When cubic silicon carbide (SiC) in F-43m, cubic (under a constant hydrostatic pressure of 8 GPa, in tension along [100], other stresses relaxed, stress and strain counted from the hydrostatic state) is calculated with PBEsol (remark: not checked against measurements), the ideal tensile strength (first peak of the true stress) is 102.9 GPa and the engineering tensile strain at the peak stress is 32.5 %.
We ran r2SCAN on hexagonal vanadium aluminum carbide (V2AlC) in P63/mmc, hexagonal (MAX-phase structure, in tension along [10-10], other stresses relaxed) (remark: this method missed its lab check) and found that its ideal tensile strength (first peak of the true stress) is 31.6 GPa and its ratio of the ideal strength to the Young's modulus is 0.102.
When the Σ = 5 (210) symmetric tilt boundary about [001] in fcc copper decorated with substitutional gold (one Au atom per 0.14 nm² of boundary, pulled along its normal at 0 K with the lateral lattice held, 30-site bicrystal 3.6 Å across at its narrowest with boundaries 12 Å apart) is calculated with PBEsol (remark: not checked against measurements; usually a few % past an instability), the ideal tensile strength (the highest normal stress) is 21.0 GPa.
We ran RPBE on AlAs in F-43m (in tension along [210], other stresses relaxed) (remark: the same calculation in r2SCAN missed its lab check) and found that its ideal tensile strength (first peak of the true stress) is 14.3 GPa.